Calculated properties

RbLiZnS2 (001) surface in I-4m2; r2SCAN+rVV10 (remark: may be polar); surface energy: 1.24 J/m2
garnet-type Ca3Ga2Ge3O12 (100) surface; r2SCAN (remark: may be polar); surface energy: 1.50 J/m2
zinc tungstate (010) surface in P2/c; r2SCAN; surface energy: 0.47 J/m2
HgSb2 (0001) surface in P-3m1; r2SCAN+D4; surface energy: 0.13 J/m2
CaGa2P2 (10-10) surface in P63/mmc; r2SCAN+rVV10; surface energy: 0.98 J/m2
Pd5Te2 (11-1) surface in C2/m; r2SCAN (remark: perhaps lowered by a distortion); surface energy: 0.70 J/m2
La3NTe3 (100) surface in Pnma; r2SCAN; surface energy: 0.24 J/m2
diniobium carbide (102) surface in Pbcn; r2SCAN; surface energy: 2.89 J/m2
Pu2AlSi2 (011) surface in Immm; r2SCAN; surface energy: 1.18 J/m2
BGGSe (110) surface in P1; r2SCAN; surface energy: 0.39 J/m2
SrNiAs2 (131) surface in Cmcm, non-spin-polarized; r2SCAN+rVV10; surface energy: 0.87 J/m2
Sc3IrZn2 (110) surface in Cmmm; r2SCAN; surface energy: 1.53 J/m2
RuAuBe2 in Fm-3m, (100) surface; r2SCAN+rVV10; surface energy: 2.71 J/m2
ZrO2 in Pca21, (100) surface; r2SCAN+rVV10 (remark: perhaps lowered by a distortion); surface energy: 1.70 J/m2; vs lab value: ZrO2 (phase not stated): mean surface energy 0.6 J/m²
Ca3Ga4O9 (100) surface in Cmm2; r2SCAN; surface energy: 1.40 J/m2
Li3Zn3ScTi5O16 in P21, (10-1) surface; r2SCAN; surface energy: 1.19 J/m2